{"compound": "BaAg2SnTe2SSe", "space_group": "P1, No. 1", "method": "DFT (PBEsol)", "mean atomic volume [Å³ per atom]": 29}
{"compound": "PuAs", "space_group": "Fm-3m", "system": "(001) surface, 11.5 Å film", "method": "r2SCAN meta-GGA", "average DOS within approximately ±0.2 eV of the Fermi level [states/eV per atom]": 1.061, "spin polarization around the Fermi energy [%]": 98.00, "maximum atom-resolved spin moment [μ_B]": 5.012}
{"compound": "La6PtZn5", "space_group": "Cmmm, No. 65", "method": "vdW-DF3-opt1", "remark": "doubtful: it includes the strain energy of another functional's geometry", "formation enthalpy [eV atom⁻¹]": -0.4}
{"compound": "chalcopyrite silver aluminum sulfide", "system": "vanadium-for-Al substitution, 1 in 8", "method": "PBEsol+DMFT", "largest local d moment surviving at long times in the paramagnet [μ_B]": 2.021, "maximum short-time (τ = 0) d-shell moment [μ_B]": 2.312}
{"compound": "Fe6GaGe", "space_group": "Fm-3m, No. 225", "method": "vdW-DF-cx", "formation enthalpy [eV atom⁻¹]": -0.1}
{"compound": "SrRh2P2", "space_group": "P3221, No. 154", "system": "Ir-for-Rh substitution (Ir_Rh) (site 2 of 2), 1 in 12", "method": "HSE12s", "computed largest gap near EF [eV]": 0.510, "computed gap between the highest occupied and lowest unoccupied levels [eV]": 0.510}
{"compound": "ordered HfSe1.5Te0.5", "space_group": "P3m1, No. 156", "method": "HISS", "average DOS within approximately ±0.4 eV of the Fermi level [states/eV per atom]": 0.072}
{"compound": "Hf2ZrSnSe3S5", "space_group": "P1, No. 1", "method": "r2SCAN+rVV10", "D_calc [g/cc]": 5.468, "nearest-neighbor distance averaged over all atoms [angstrom]": 2.570, "a [angstrom]": 7.400, "length of lattice vector b [angstrom]": 7.401, "unit cell dimension c [angstrom]": 7.468, "average distance d_avg from Se to the 3 nearest atoms [angstrom]": 2.688}
{"compound": "Au2AgZn4(0001)", "space_group": "R-3m, No. 166", "system": "13.8 Å film", "method": "r2SCAN+SOC", "average DOS within approximately ±0.2 eV of the Fermi level [states/eV per atom]": 0.272}
{"compound": "Ag9PdCu6", "space_group": "R3m", "system": "middle pair", "method": "EAM (force field)", "defect–defect interaction energy (negative if attractive) [eV]": -0.032}
{"compound": "Fe3Co2Pt4Ni(110)", "space_group": "Pmm2, No. 25", "system": "8.6 Å film", "method": "HSE06 hybrid DFT", "average DOS within approximately ±0.2 eV of the Fermi level [states/eV per atom]": 0.297, "spin polarization around the Fermi energy [%]": -36.71, "maximum atom-resolved spin moment [μ_B]": 3.545}
{"compound": "ScNbPt2Sn2", "space_group": "Pmn21, No. 31", "method": "HSE06 hybrid DFT", "computed smallest valence-to-conduction band gap at the same k-point [eV]": 1.200, "reciprocal of the direction-averaged inverse hole effective mass [m₀]": 0.730}
{"compound": "BaPb3Se3S", "space_group": "I4/mmm, No. 139", "method": "HSE06 hybrid DFT", "remark": "doubtful: the cell and its end members may not have kept one structure", "ΔE_mix vs. P4/mmm BaPb3S4 and P4/mmm BaPb3Se4 [meV per atom]": 13.16}
{"compound": "Rb2Na2Cd2Te3Se", "space_group": "Pm, No. 6", "method": "DFT-LDA", "remark": "doubtful: it includes the strain energy of another functional's geometry", "formation enthalpy [eV atom⁻¹]": -0.8}
{"compound": "HfCu2(10-11)", "space_group": "P6/mmm, No. 191", "system": "20.1 Å film", "method": "MACE-MPA-0 (machine-learned potential)", "surface energy per unit area [J m-2]": 1.5}
{"compound": "Y2AuZn5", "space_group": "P21/m, No. 11", "system": "Al-for-Zn substitution (Al_Zn) (6-fold site), 1 in 20", "method": "MACE-MPA-0 (machine-learned potential)", "substitution energy E_sub [eV]": -0.1}
{"compound": "TaW2MoSe8", "space_group": "P-6m2, No. 187", "system": "neutral Se monovacancy (V_Se) (site 2 of 4), 36-atom cell", "method": "HSE06 hybrid DFT", "average DOS within approximately ±0.4 eV of the Fermi level [states/eV per atom]": 0.175}
{"compound": "NbMo3Se6Te2", "space_group": "P3m1, No. 156", "system": "neutral Mo monovacancy (V_Mo) (site 2 of 3), 36-atom cell, from the pure elements", "method": "HSE06 hybrid DFT", "remark": "doubtful: it includes the strain energy of another functional's geometry", "ΔEf [eV]": 4.7}
{"compound": "Sr2Sc2Ag2Te3Se3", "space_group": "Amm2, No. 38", "method": "r2SCAN+rVV10", "reciprocal of the direction-averaged inverse hole effective mass [m₀]": 0.359}
{"compound": "LaAuSn", "space_group": "F-43m", "system": "(110) surface, 4.9 Å film", "method": "DFT (PBEsol)", "surface energy per unit area [J m-2]": 1.1}
{"compound": "Pd5PtB4", "space_group": "C2, No. 5", "method": "PET-OMAD-S (machine-learned potential)", "Hill-averaged shear modulus GH [GPa]": 74.36, "Young's modulus (Voigt–Reuss–Hill average) [GPa]": 200.2, "ω_max(Γ) of the simulation cell [cm-1]": 605.5, "ΔE_mix vs. R-3c Pt3B2 and R-3c Pd3B2 [meV per atom]": -5.841, "Poisson's ratio (Hill)": 0.346, "polycrystalline longitudinal sound velocity [km s⁻¹]": 5.374}
{"compound": "La2AgCu4Ge3", "space_group": "P-4m2, No. 115", "system": "Zn-for-Ge substitution (Zn_Ge) (4-fold site), 1 in 12", "method": "PET-MAD-S 1.6 (machine-learned potential)", "substitution energy E_sub [eV]": 0.6}
{"compound": "Cu3Sn", "space_group": "P63/mmc, No. 194", "system": "Ga-for-Cu substitution (Ga_Cu), 1 in 18", "method": "DFT (PBEsol)", "remark": "doubtful", "substitution energy E_sub [eV]": 0.3}
{"compound": "W3Ir2Ni", "space_group": "Amm2, No. 38", "method": "r2SCAN meta-GGA", "average DOS within approximately ±0.4 eV of the Fermi level [states/eV per atom]": 0.694}
{"compound": "Rh2In3", "space_group": "P-3m1", "system": "(0001) surface, 10.9 Å film", "method": "r2SCAN+SOC", "surface energy per unit area [J m-2]": 1.0}
{"compound": "Pt5S4Se5Te", "space_group": "P3m1, No. 156", "system": "neutral Se-on-S antisite (Se_S) (site 2 of 4), 45-atom cell, from the pure elements", "method": "r2SCAN meta-GGA", "remark": "doubtful: it includes the strain energy of another functional's geometry", "ΔEf [eV]": 0.0}
{"compound": "Hf2ZrS2Se4", "space_group": "C2/m", "system": "sheet, 2 layers", "method": "rVV10", "computed smallest valence-to-conduction band gap at the same k-point [eV]": 0.728}
{"compound": "Sc6Sb5Te", "space_group": "C2/m", "system": "(010) surface, 12.3 Å film", "method": "DFT (PBEsol)", "average DOS within approximately ±0.2 eV of the Fermi level [states/eV per atom]": 0.454}
{"compound": "MgMnPd6", "space_group": "I4mm, No. 107", "system": "neutral Mg monovacancy (V_Mg), 32-atom cell", "method": "HSE12s", "maximum atom-resolved spin moment [μ_B]": 4.587}
{"compound": "RbK2Cu3As2", "space_group": "R-3m, No. 166", "system": "Sn-for-As substitution (Sn_As), 1 in 8", "method": "r2SCAN meta-GGA", "a [angstrom]": 5.836, "unit cell dimension c [angstrom]": 20.87, "average distance from the dopant site to its 3 nearest neighbors [angstrom]": 2.543, "per-atom volume change ΔV/V0 [%]": 2.454}
{"compound": "Sc3InN2", "space_group": "P63/mmc", "system": "C substituting for N, 1 in 12", "method": "r2SCAN+SOC", "remark": "doubtful", "average DOS within approximately ±0.4 eV of the Fermi level [states/eV per atom]": 0.327}
{"compound": "MgVI4", "space_group": "P2/m", "system": "sheet, 2 layers", "method": "rVV10", "cleavage energy [J m-2]": 0.3}